{"compound": "L12-ordered Fe3Pt", "method": "AM05", "D(E) averaged from about 0.2 eV below to about 0.2 eV above E_F [states/eV per atom]": 1.120, "mean magnitude of the group velocity on the Fermi surface [10⁵ m/s]": 2.990, "spin polarization near the Fermi level [%]": -41.85, "maximum spin magnetic moment on a single atom [Bohr magnetons]": 2.603, "ΔE (vs. P2/m phase) [meV per atom]": -21.71, "experiment": "ordered moment = 2.7 μB (Cu3Au type, for Fe, 4.2 K, atomically ordered)"}
{"compound": "Au3Ag6In2", "space_group": "C2/m", "method": "MACE-MPA-0 (machine-learned potential)", "E_f [eV/atom]": -0.10}
{"compound": "super-tetragonal BiFeO3", "method": "HSE06", "maximum spin magnetic moment on a single atom [Bohr magnetons]": 4.083, "experiment": "BiFeO3 (R3c): ordered moment = 3.75 μB (for Fe)"}
{"compound": "Ni7AlGe2", "space_group": "I4/mmm", "system": "at the lattice parameters of Pt7AlGe2", "method": "BEEF-vdW", "D(E) averaged from about 0.2 eV below to about 0.2 eV above E_F [states/eV per atom]": 0.812}
{"compound": "Ti2Mo2Ru", "space_group": "I4/mmm", "method": "HSE06", "calculated electronic band gap [eV]": 0.00}
{"compound": "W5MoN6", "space_group": "P3m1", "method": "BEEF-vdW", "cell volume per atom [Å³/atom]": 11.9}
{"compound": "Ag5Pt2", "space_group": "I4/mmm", "method": "r²SCAN", "cell volume per atom [Å³/atom]": 16.6}
{"compound": "Sc2MnS", "space_group": "Cmcm", "method": "PBEsol", "D(E) averaged from about 0.2 eV below to about 0.2 eV above E_F [states/eV per atom]": 0.969}
{"compound": "TiCo4Ir", "space_group": "F-43m", "method": "MACE-MPA-0 (machine-learned potential)", "Voigt–Reuss–Hill shear modulus [GPa]": 89.96, "polycrystalline Young's modulus (Hill) [GPa]": 236.0, "C11 [GPa]": 325.7, "C12 [GPa]": 150.5, "C44 [GPa]": 91.57, "Poisson's ratio (Voigt–Reuss–Hill average)": 0.312}
{"compound": "Ru4Cu5Al3", "space_group": "P3m1", "method": "r²SCAN", "D(E) averaged from about 0.4 eV below to about 0.4 eV above E_F [states/eV per atom]": 0.627}
{"compound": "Sn2SBr2", "space_group": "R-3m", "method": "rev-vdW-DF2", "cell volume per atom [Å³/atom]": 29.9}
{"compound": "SrZn2Sb2", "space_group": "P-3m1", "system": "uniaxially strained by +2.4% along [1-100], zero transverse strain", "method": "PET-MAD-S 1.6 (machine-learned potential)", "elastic strain energy [meV per atom]": 4.294, "stress along the uniaxial loading direction (positive for tension) [GPa]": 2.047}